DFT results

- the gas-phase dissociative ionization e⁻ + SiH(OH)3 → SiH(OH)2⁺ + OH + 2 e⁻: B2GP-PLYP-D3(BJ)//ωB97X-D3(BJ) (remark: not checked against measurements) thermochemical threshold Eth(0 K) 12.53 eV